## otherwise H-passivated Si(001)-(2×1) surface, band of the antisymmetric Ge-H stretch of GeH3 bonded to Si (mixed with the antisymmetric Ge-H stretch of GeH3 bonded to Ge; 2 modes per cell) at the reacting site after the step Ge2H6(g) → GeH3* + GeH3* (at neighbouring atoms of two dimers in one row (bare Si and bare Ge)), 2.4 nm² cell
PBEsol results
remark: the product may have lower forms
average bond length for the stretching mode: 1.537 Å

## vacuum-separated Hf0.5Zr0.5O2 (010) slab containing 6 cation layers and constructed from the monoclinic structure (space group P21/c), Hf and Zr in alternate planes, with 2 HF taken up on each face per 27 Å² cell
r2SCAN+rVV10 results
remark: not checked against measurements; sensitive to the arrangement of H; the k-mesh can miss a band edge
mean IE of the two faces: 7.66 eV
electron affinity averaged over both surfaces: 3.23 eV
calculated energy band gap (counting any surface states): 4.44 eV

## CuAu-I Ga0.5Al0.5As, Rh on the Ga site (Rh(Ga)), an ordered alloy
HSE06 results
nearest-neighbour Rh–As distance, charge state +2: 2.36 Å
Rh off-site displacement, q = +2: 0.07 Å
nearest-neighbour Rh–As distance, charge state +1: 2.39 Å
Rh off-site displacement, q = +1: 0.05 Å
nearest-neighbour Rh–As distance, charge state 0: 2.40 Å
Rh off-site displacement, q = 0: 0.00 Å

## B20 PtAl (space group No. 198)
r2SCAN + spin-orbit coupling results
remark: not checked against measurements
G/A (ballistic) across (001): 0.188 ×10¹⁵ S/m²
G/A (ballistic) across (110): 0.190 ×10¹⁵ S/m²
G/A (ballistic) across (111): 0.194 ×10¹⁵ S/m²
⟨G/A⟩ in the ballistic limit, averaged over all plane normals: 0.191 ×10¹⁵ S/m²

## reaction [TeF(OH)3(H2O)] + HF ⇌ [TeF2(OH)2] + 2 H2O in aqueous solution
LC-ωPBE-D3(BJ)/SMD//B3LYP-D4 with no outer waters results
remark: not checked against measurements, and ωB97M-V/SMD's mean absolute error on binding constants is 8.1 log units
log Keq at 25 °C: 9.0

## a-SiO2 (4.1 OH/nm²), Mo(CO)6 adsorbed on a full inhibitor layer of 1,3-dimethylimidazol-2-ylidene (bound by IMe + H* → C5H9N2*; 0.7 per nm²), 1.45 nm² cell
HSE06-D3(BJ)//r2SCAN+rVV10 results
remark: not checked against measurements; one patch of a glass that a learned potential made; the slab has a lower form
molecular E_ads, negative for exothermic adsorption: -0.66 eV

## an adlayer of CH3O on Si-terminated PtSi(011) (axes b < a < c), 1.58 nm² cell
r2SCAN+rVV10//rev-vdW-DF2 results
remark: not checked against measurements; the surface itself rearranges; at best metastable in rev-vdW-DF2; may be far too high, as forms that rebuild the surface were set aside
integral formation energy per adsorbate at 8.9 nm⁻² coverage, vs. CH4(g), H2O(g) and H2(g): 0.12 eV

## gas-phase reaction Mo(PhEt)(CO)3 → Mo(CO)3 + PhEt, PhEt: ethylbenzene
a collision-limit estimate on CCSD(T)//PBE0-D3(BJ) results
remark: not checked against measurements
log10 of the upper limit to the high-pressure-limit rate constant (s⁻¹) at 200 °C: -12.2
log10 of the upper limit to the high-pressure-limit rate constant (s⁻¹) at 300 °C: -6.6
log10 of the upper limit to the high-pressure-limit rate constant (s⁻¹) at 400 °C: -2.7

## wurtzite ZnO co-doped with Li (4.17% of cation sites) and Ga (4.17% of cation sites), stress-free, one quasi-random Zn44Li2Ga2O48 cell, lowest unconstrained path found for polarization reversal in 48 formula units
r2SCAN+rVV10 results
remark: not checked against measurements
polarisation switching barrier: 62.1 meV per formula unit

## p(2×2) asymmetric-dimer reconstruction of clean Ge(100), C atom (in C2H6N; bonded to 3 H and N; one of 2 alike) of the adsorbed product of the step SiMe3(NMe2) → SiMe3* + NMe2*, coverage 0.78 per nm²
r2SCAN ΔSCF on r2SCAN+rVV10 geometries results
remark: its lab check passed, but had no case like this; the product may have lower forms
C 1s core-level binding energy (CLBE, from the surface's pre-adsorption vacuum level, aligned to one measured peak): 289.81 eV

## Rh (space group No. 225), in uniaxial strain normal to (100), lateral lattice held
RPBE results
remark: past the first instability in r2SCAN
true stress at 12% elongation: 30.3 GPa
true stress at 15% elongation: 33.5 GPa
true stress at 18% elongation: 35.2 GPa
true stress at 21% elongation: 35.9 GPa
true stress at 24% elongation: 36.1 GPa
true stress at 27% elongation: 35.9 GPa

## non-polar orthorhombic (Pbcn) HfO2 with Sn on 37.5% of the cation sites, stress-free, one quasi-random Hf20Sn12O64 cell
PBEsol results
remark: not checked against measurements
smallest of the three pseudocubic lattice parameters: 4.870 Å
middle pseudocubic lattice parameter: 5.203 Å
long-axis lattice parameter of the pseudocubic cell: 5.715 Å

## amorphous oxide of In and Ga in the atomic ratio 3:1, O atom (bonded to 3 In and 1 Ga at 1.87 to 2.30 Å), defect-free, quenched sample 3
LAK on r2SCAN geometries results
remark: such values missed their lab check; a learned potential made the glass
¹⁷O C_Q: -2.30 MHz

## perovskite compound SrTiO3, (110) film clamped to the lattice of SrIrO3, space group Cc, pseudocubic axes a ≤ b
LDA results
remark: the same calculation in PBEsol on the r2SCAN+rVV10 structure missed its lab check
high-frequency dielectric constant along a: 6.28
clamped-ion permittivity along the b axis: 6.28
optical-frequency dielectric constant for E ∥ c: 6.17

## HfO2 (polar orthorhombic, No. 29) doped with Al and Ta on 6.25% and 6.25% of the cation sites respectively, stress-free, one quasi-random Hf28Al2Ta2O64 cell
r2SCAN+rVV10 results
average Bader charge per Al atom: 2.60 e
average Bader charge per Hf atom: 2.73 e
average Bader charge per Ta atom: 3.04 e
average Bader charge per O atom: -1.37 e

## Mo2N (space group No. 141), vacancy-mediated migration of Si, on Mo's site, paired with a vacancy of Mo
optB86b-vdW on r2SCAN geometries results
remark: not checked against measurements; the host's order may not be its lowest; the perfect host can distort, which makes this less sure; activation energies built on it missed their lab check
3D migration barrier: 2.31 eV
E_saddle,max (solute hops) − E_min (solute–vacancy pair): 2.31 eV